DFT results

| crystal | system | theory | remark | result |
|---|---|---|---|---|
| amorphous ternary oxide containing gallium and zinc in a mole ratio of 5 to 1 | O atom (bonded to 2 Ga and 1 Zn at 1.82 to 1.94 Å), quenched, defect-free, sample ID 3 | LAK on r2SCAN geometries | such values missed their lab check; a learned potential made the glass | ¹⁷O quadrupolar coupling constant C_Q 4.87 MHz |
| amorphous mixed oxide of indium, gallium and zinc in the atomic proportions 2:1:2 | O atom (bonded to 2 In and 1 Ga; 2.63 Å from the defect) at interstitial H (charge +1; as a hydroxyl; nearest metals Zn at 2.5 Å, Zn at 2.6 Å, In at 2.8 Å, In at 2.8 Å and In at 3.2 Å) | r2SCAN | such values missed their lab check; a learned potential made the glass; includes a lasting rearrangement of the glass | ¹⁷O quadrupolar coupling constant C_Q 5.90 MHz; EFG asymmetry parameter η 0.29 |
| amorphous In-Ga-Zn oxide (In:Ga:Zn = 3:2:1) | O atom (bonded to 2 In and 1 Ga at 1.84 to 2.13 Å), defect-free, quenched sample 6 | r2SCAN with semicore states | such values missed their lab check; a learned potential made the glass | ¹⁷O quadrupolar coupling constant C_Q 5.86 MHz |
| amorphous form of Ga2O3 | O atom (bonded to 3 Ga; 3.38 Å from the defect) at interstitial H (charge -1; as H on metal; nearest metals Ga at 1.6 Å, Ga at 1.9 Å, Ga at 2.9 Å, Ga at 3.0 Å and Ga at 3.4 Å) | LAK on r2SCAN geometries | such values missed their lab check; a learned potential made the glass; usually not the lowest form at this charge; includes a lasting rearrangement of the glass | ¹⁷O quadrupolar coupling constant C_Q 5.87 MHz |
| amorphous ternary oxide containing indium and zinc in a mole ratio of 5 to 1 | O atom (bonded to 4 In at 2.17 to 2.40 Å), quenched, defect-free, sample ID 3 | r2SCAN with semicore states | such values missed their lab check; a learned potential made the glass | ¹⁷O quadrupolar coupling constant C_Q 3.29 MHz |
| amorphous mixed oxide of indium, gallium and zinc in the atomic proportions 1:3:6 | O atom (bonded to 1 Ga and 3 Zn; 3.88 Å from the defect) at an O vacancy holding one H (charge +1; as H on metal; the missing O was bonded to 4 Zn; nearest metals Zn at 1.8 Å, Zn at 2.1 Å, Zn at 2.7 Å, Zn at 2.8 Å and Ga at 3.5 Å) | r2SCAN | such values missed their lab check; a learned potential made the glass | ¹⁷O quadrupolar coupling constant C_Q 2.94 MHz; EFG asymmetry parameter η 0.60 |
| amorphous ternary oxide containing indium and gallium in a mole ratio of 1 to 5 | O atom (bonded to 1 In and 2 Ga at 1.91 to 2.06 Å), quenched, defect-free, sample ID 5 | LAK on r2SCAN geometries | such values missed their lab check; a learned potential made the glass | ¹⁷O quadrupolar coupling constant C_Q 4.58 MHz |
| amorphous ternary oxide containing gallium and zinc in a mole ratio of 1 to 5 | O atom (bonded to 4 Zn; 3.74 Å from the defect) (the higher in coupling of 2 such) at an O vacancy (charge 0; the missing O was bonded to 4 Zn; nearest metals Zn at 1.5 Å, Zn at 1.5 Å, Zn at 1.9 Å, Zn at 2.4 Å and Zn at 3.4 Å) | HSE06 on r2SCAN geometries | such values missed their lab check; a learned potential made the glass; the sign means little, as η is near 1 | ¹⁷O quadrupolar coupling constant C_Q 0.82 MHz |
| amorphous InGaZnO4 (cooled at 3 K/ps) | O atom (bonded to 1 In, 1 Ga and 1 Zn; 2.75 Å from the defect) at an O vacancy holding one H (charge -1; as H on metal; the missing O was bonded to 1 In, 1 Ga and 1 Zn; nearest metals Ga at 1.6 Å, In at 1.9 Å, Zn at 1.9 Å, Ga at 3.2 Å and In at 3.5 Å) | LAK on r2SCAN geometries | such values missed their lab check; a learned potential made the glass; metals trap two of the electrons, and in HSE06 such forms are almost never as stable as charge +1; includes a lasting rearrangement of the glass | ¹⁷O quadrupolar coupling constant C_Q 4.26 MHz |
| amorphous ternary oxide containing indium and gallium in a mole ratio of 2 to 1 | O atom (bonded to 3 In and 1 Ga; 3.90 Å from the defect) at an O vacancy (charge +2; the missing O was bonded to 2 In and 1 Ga; nearest metals Ga at 2.0 Å, In at 2.2 Å, In at 2.6 Å, In at 3.0 Å and Ga at 3.4 Å) | LAK on r2SCAN geometries | such values missed their lab check; a learned potential made the glass | ¹⁷O quadrupolar coupling constant C_Q -2.29 MHz |
| amorphous ternary oxide containing gallium and zinc in a mole ratio of 2 to 1 | O atom (bonded to 1 Ga and 2 Zn; to 2 Ga and 2 Zn without the defect; 2.35 Å from the defect) at an O vacancy (charge +2; the missing O was bonded to 2 Ga and 2 Zn; nearest metals Ga at 2.1 Å, Zn at 2.2 Å, Ga at 2.4 Å, Ga at 3.5 Å and Zn at 3.5 Å) | LAK on r2SCAN geometries | such values missed their lab check; a learned potential made the glass; includes a lasting rearrangement of the glass; the sign means little, as η is near 1 | ¹⁷O quadrupolar coupling constant C_Q 3.82 MHz |
| amorphous In-Ga-Zn oxide (In:Ga:Zn = 4:1:1) | O atom (bonded to 2 In and 1 Ga; 3.33 Å from the defect) at an O vacancy (charge +2; the missing O was bonded to 3 In and 1 Ga; nearest metals Ga at 2.3 Å, In at 2.6 Å, In at 2.6 Å, In at 2.6 Å and Zn at 2.7 Å) | r2SCAN | such values missed their lab check; a learned potential made the glass | ¹⁷O quadrupolar coupling constant C_Q 4.47 MHz; EFG asymmetry parameter η 0.34 |
| amorphous mixed oxide of indium, gallium and zinc in the atomic proportions 1:4:1 | O atom (bonded to 2 Ga and 1 Zn; to 2 Ga and 2 Zn without the defect; 3.77 Å from the defect) at interstitial H (charge -1; as H on metal; nearest metals Zn at 1.8 Å, In at 1.9 Å, Ga at 2.9 Å, Zn at 2.9 Å and In at 3.1 Å) | r2SCAN | such values missed their lab check; a learned potential made the glass; usually not the lowest form at this charge | ¹⁷O quadrupolar coupling constant C_Q 5.07 MHz; EFG asymmetry parameter η 0.13 |
| amorphous ternary oxide containing indium and zinc in a mole ratio of 2 to 1 | O atom (bonded to 3 In and 1 Zn; 2.42 Å from the defect) at an O vacancy with one H 4.4 Å away (charge -1; as H on metal; the missing O was bonded to 2 In and 2 Zn; the metals nearest to the vacant site are In at 1.8 Å, In at 2.0 Å, Zn at 2.2 Å, Zn at 3.2 Å and In at 3.5 Å) | LAK on r2SCAN geometries | such values missed their lab check; a learned potential made the glass; the structure isn't a minimum in HSE06; it may ionize in a larger cell; metals trap two of the electrons, and in HSE06 such forms are almost never as stable as charge +1 | ¹⁷O quadrupolar coupling constant C_Q 3.86 MHz |
| amorphous In-Zn oxide (In:Zn = 1:3) | O atom (bonded to 2 In and 2 Zn at 1.93 to 2.44 Å), defect-free, quenched sample 6 | r2SCAN with semicore states | such values missed their lab check; a learned potential made the glass | ¹⁷O quadrupolar coupling constant C_Q 3.57 MHz |
| amorphous mixed oxide of indium, gallium and zinc in the atomic proportions 2:3:1 | O atom (bonded to 1 In, 2 Ga and 1 Zn at 1.88 to 2.61 Å), quenched, defect-free, sample ID 7 | LAK on r2SCAN geometries | such values missed their lab check; a learned potential made the glass | ¹⁷O quadrupolar coupling constant C_Q -4.22 MHz |
| amorphous In-Zn oxide (In:Zn = 1:5) | O atom (bonded to 1 In and 3 Zn; 3.10 Å from the defect) at interstitial H (charge -1; as H on metal; nearest metals In at 1.8 Å, Zn at 1.8 Å, Zn at 2.8 Å, Zn at 2.9 Å and Zn at 3.0 Å) | r2SCAN | such values missed their lab check; a learned potential made the glass; usually not the lowest form at this charge | ¹⁷O quadrupolar coupling constant C_Q -2.13 MHz; EFG asymmetry parameter η 0.69 |
| amorphous ternary oxide containing indium and gallium in a mole ratio of 1 to 1 | O atom (bonded to 3 In and 1 Ga; 3.83 Å from the defect) at interstitial H (charge -1; as a hydroxyl; nearest metals Ga at 2.6 Å, In at 2.7 Å, In at 2.9 Å, In at 2.9 Å and Ga at 2.9 Å) | LAK on r2SCAN geometries | such values missed their lab check; a learned potential made the glass; metals trap two of the electrons, and in HSE06 such forms are almost never as stable as charge +1 | ¹⁷O quadrupolar coupling constant C_Q -1.35 MHz |
| amorphous mixed oxide of indium, gallium and zinc in the atomic proportions 1:1:2 | O atom (bonded to 1 In, 1 Ga and 1 Zn; 2.61 Å from the defect) at an O vacancy (charge +2; the missing O was bonded to 2 In and 2 Zn; nearest metals Zn at 1.8 Å, In at 2.3 Å, In at 2.3 Å, Zn at 2.8 Å and Ga at 3.3 Å) | r2SCAN | such values missed their lab check; a learned potential made the glass | ¹⁷O quadrupolar coupling constant C_Q 4.35 MHz; EFG asymmetry parameter η 0.34 |
| amorphous mixed oxide of indium, gallium and zinc in the atomic proportions 2:1:1 | O atom (bonded to 1 In and 2 Ga; to 1 In, 2 Ga and 1 Zn without the defect; 2.08 Å from the defect) at an O vacancy (charge 0; the missing O was bonded to 2 In, 1 Ga and 1 Zn; nearest metals Ga at 2.2 Å, Zn at 2.2 Å, In at 2.3 Å, In at 2.6 Å and In at 3.0 Å) | r2SCAN | such values missed their lab check; a learned potential made the glass; includes a lasting rearrangement of the glass | ¹⁷O quadrupolar coupling constant C_Q 3.55 MHz; EFG asymmetry parameter η 0.83 |
| amorphous In-Ga-Zn oxide (In:Ga:Zn = 3:1:1) | O atom (bonded to 1 In, 2 Ga and 1 Zn; 2.67 Å from the defect) at an O vacancy with one H 2.9 Å away (charge -1; as H on metal; the missing O was bonded to 2 In, 1 Ga and 1 Zn; the metals nearest to the vacant site are Ga at 1.4 Å, In at 2.0 Å, In at 2.2 Å, Zn at 2.4 Å and Ga at 3.2 Å) | r2SCAN | such values missed their lab check; a learned potential made the glass; the structure isn't a minimum in HSE06; it may ionize in a larger cell; metals trap two of the electrons, and in HSE06 such forms are almost never as stable as charge +1; the sign means little, as η is near 1 | ¹⁷O quadrupolar coupling constant C_Q -2.89 MHz; EFG asymmetry parameter η 0.97 |
| amorphous mixed oxide of indium, gallium and zinc in the atomic proportions 3:1:2 | O atom (bonded to 2 In, 1 Ga and 1 Zn; 3.24 Å from the defect) at an O vacancy holding two H (charge +2; as one H on metal and a hydroxyl; the missing O was bonded to 4 In; nearest metals In at 2.1 Å, In at 2.3 Å, In at 2.3 Å, In at 2.6 Å and Ga at 3.5 Å) | LAK on r2SCAN geometries | such values missed their lab check; a learned potential made the glass | ¹⁷O quadrupolar coupling constant C_Q 3.72 MHz |
| amorphous In-Zn oxide (In:Zn = 1:2) | O atom (bonded to 2 In and 2 Zn; 3.69 Å from the defect) at an O vacancy holding one H (charge -1; as H on metal; the missing O was bonded to 2 In and 2 Zn; nearest metals Zn at 1.9 Å, In at 2.1 Å, In at 2.3 Å, Zn at 2.7 Å and Zn at 3.2 Å) | HSE06 on r2SCAN geometries | such values missed their lab check; a learned potential made the glass; it may ionize in a larger cell; metals trap two of the electrons, and in HSE06 such forms are almost never as stable as charge +1 | ¹⁷O quadrupolar coupling constant C_Q 1.30 MHz |
| amorphous Ga-Zn oxide (Ga:Zn = 1:2) | O atom (neighbours Zn at 1.95 Å (which has 4 O), Zn at 1.95 Å (4 O), Zn at 1.99 Å (3 O), Zn at 2.06 Å (4 O); 2.98 Å from the defect) at an O vacancy (charge 0; the missing O was bonded to 1 Ga and 2 Zn; nearest metals Zn at 1.3 Å, Ga at 1.6 Å, Zn at 1.7 Å, Zn at 3.4 Å and Ga at 3.5 Å) | HSE06 on r2SCAN geometries | such values missed their lab check; a learned potential made the glass | ¹⁷O quadrupolar coupling constant C_Q 3.70 MHz; EFG asymmetry parameter η 0.66 |